With harmonic transition-state theory on r2SCAN+rVV10//rev-vdW-DF2, we obtain for the elementary step Al(CH3)3* + * → Al(CH3)2* + CH3* on Rh(100) (remark: the same calculation in rev-vdW-DF2 missed its lab check on barriers; it probably has a faster way to split) a log10 of the backward rate constant in s⁻¹ (300 °C, per site at unit coverages) of 9.9 and a log10 of the reaction probability per collision from the gas (300 °C) of 0.0. Calculations on the reaction SiH3CH3* → CH3* + SiH3* on Si-terminated IrSi(011) (axes b < a < c) precovered with 4.4 PF3 per nm² (1.57 nm² cell) with harmonic transition-state theory on RPBE//rev-vdW-DF2 (remark: an adsorbed state may be short-lived) yield a log10 of the backward rate constant in s⁻¹ (300 °C, per site at unit coverages) of -7.4.